* Ag3ScMg4 (space group Im-3m, #229): r2SCAN-L mean atomic volume 19.5 Å^3/atom
* Sn3Ge4C (space group P3m1, #156): GFN1-xTB (tight binding) mean atomic volume 23.4 Å^3/atom
* Zn2Mg2SSe3 (space group P3m1, #156): SevenNet-0 (machine-learned potential) mean atomic volume 24.4 Å^3/atom
* NbHfN (space group Cmmm, #65): HISS mean atomic volume 14.3 Å^3/atom